First-principles data

[r²SCAN+rVV10] amorphous 19Al2O3-8.3GeO2-72.6TeO2 (mol%) (remark: a learned potential made the glass): κ_min (Cahill-Pohl, 300 K) = 0.68 W m-1 K-1, glass-limit thermal conductivity from Cahill's formula for T ≫ ΘD = 0.72 W m-1 K-1, longitudinal acoustic velocity = 3.60 km/s, transverse elastic wave velocity = 2.11 km/s
[r²SCAN+rVV10] amorphous 38.5Al2O3-46.2SiO2-15.4Y2O3 (mol%) (remark: a learned potential made the glass): κ_min (Cahill-Pohl, 300 K) = 1.1 W m-1 K-1, glass-limit thermal conductivity from Cahill's formula for T ≫ ΘD = 1.4 W m-1 K-1, longitudinal acoustic velocity = 6.28 km/s, transverse elastic wave velocity = 3.46 km/s
[r²SCAN+rVV10] amorphous 62.7Bi2O3-19.1Al2O3-18.2SiO2 (mol%) (remark: a learned potential made the glass): κ_min (Cahill-Pohl, 300 K) = 0.57 W m-1 K-1, glass-limit thermal conductivity from Cahill's formula for T ≫ ΘD = 0.60 W m-1 K-1, longitudinal acoustic velocity = 3.24 km/s, transverse elastic wave velocity = 1.76 km/s
[r²SCAN+rVV10] amorphous Ga24Sb9Se67 (remark: a learned potential made the glass; its conductivities tend to be high): κ_min (Cahill-Pohl, 300 K) = 0.32 W m-1 K-1, glass-limit thermal conductivity from Cahill's formula for T ≫ ΘD = 0.33 W m-1 K-1, longitudinal acoustic velocity = 2.57 km/s, transverse elastic wave velocity = 1.41 km/s
[r²SCAN+rVV10] amorphous 61.3Ga2O3-27.4Al2O3-11.3SnO2 (mol%) (remark: a learned potential made the glass): κ_min (Cahill-Pohl, 300 K) = 1.1 W m-1 K-1, glass-limit thermal conductivity from Cahill's formula for T ≫ ΘD = 1.3 W m-1 K-1, longitudinal acoustic velocity = 5.94 km/s, transverse elastic wave velocity = 3.07 km/s
[r²SCAN+rVV10] a-Ge25Sb17Se44Te14 (remark: a learned potential made the glass; its conductivities tend to be high): κ_min (Cahill-Pohl, 300 K) = 0.27 W m-1 K-1, glass-limit thermal conductivity from Cahill's formula for T ≫ ΘD = 0.28 W m-1 K-1, longitudinal acoustic velocity = 2.34 km/s, transverse elastic wave velocity = 1.27 km/s
[r²SCAN+rVV10] a-Ge9Se75S16 (remark: a learned potential made the glass; its conductivities tend to be high): κ_min (Cahill-Pohl, 300 K) = 0.24 W m-1 K-1, glass-limit thermal conductivity from Cahill's formula for T ≫ ΘD = 0.25 W m-1 K-1, longitudinal acoustic velocity = 2.07 km/s, transverse elastic wave velocity = 1.10 km/s
[r²SCAN+rVV10] a-Ge46Si17Se27Te10 (remark: a learned potential made the glass; its conductivities tend to be high): κ_min (Cahill-Pohl, 300 K) = 0.45 W m-1 K-1, glass-limit thermal conductivity from Cahill's formula for T ≫ ΘD = 0.46 W m-1 K-1, longitudinal acoustic velocity = 3.43 km/s, transverse elastic wave velocity = 1.97 km/s
[r²SCAN+rVV10] amorphous 67HfO2-27SiO2-6TiO2 (mol%) (remark: a learned potential made the glass): κ_min (Cahill-Pohl, 300 K) = 0.90 W m-1 K-1, glass-limit thermal conductivity from Cahill's formula for T ≫ ΘD = 0.99 W m-1 K-1, longitudinal acoustic velocity = 4.68 km/s, transverse elastic wave velocity = 2.52 km/s
[r²SCAN+rVV10] a-As5S85Se10 (remark: a learned potential made the glass; its conductivities tend to be high): κ_min (Cahill-Pohl, 300 K) = 0.29 W m-1 K-1, glass-limit thermal conductivity from Cahill's formula for T ≫ ΘD = 0.30 W m-1 K-1, longitudinal acoustic velocity = 2.41 km/s, transverse elastic wave velocity = 1.26 km/s
[r²SCAN+rVV10] a-Sb18Ge14Te51Se17 (remark: a learned potential made the glass; its conductivities tend to be high): κ_min (Cahill-Pohl, 300 K) = 0.24 W m-1 K-1, glass-limit thermal conductivity from Cahill's formula for T ≫ ΘD = 0.24 W m-1 K-1, longitudinal acoustic velocity = 2.21 km/s, transverse elastic wave velocity = 1.19 km/s
[r²SCAN+rVV10] amorphous 42SiO2-32HfO2-26GeO2 (mol%) (remark: a learned potential made the glass; the cells have voids): κ_min (Cahill-Pohl, 300 K) = 0.79 W m-1 K-1, glass-limit thermal conductivity from Cahill's formula for T ≫ ΘD = 0.85 W m-1 K-1, longitudinal acoustic velocity = 4.18 km/s, transverse elastic wave velocity = 2.37 km/s
[r²SCAN+rVV10] amorphous 40.7ZrO2-29.4HfO2-13Nb2O5-16.9SrO (mol%) (remark: a learned potential made the glass): κ_min (Cahill-Pohl, 300 K) = 0.91 W m-1 K-1, glass-limit thermal conductivity from Cahill's formula for T ≫ ΘD = 1.0 W m-1 K-1, longitudinal acoustic velocity = 5.03 km/s, transverse elastic wave velocity = 2.63 km/s